Zr substituting for Sc in Sc2NO in R-3m (1 in 26) was studied in r²SCAN, where its cell length a equals 3.158 Å, its unit cell dimension c equals 15.57 Å, its average bond length at the dopant site (6 nearest neighbors) equals 2.277 Å and its volumetric strain based on volume per atom equals 0.348 %.